Computed values

DFT (PBE) run on wurtzite aluminum nitride [P63mc, No. 186], +3% uniaxial strain along [11-20] finished: harmonic average of the effective mass of holes over crystal directions = 0.656 mₑ